First-principles data

r²SCAN gives the (213) surface of Ho5Tl3 in I4/mcm (remark: perhaps lowered by a distortion) a surface energy of 1.11 J/m².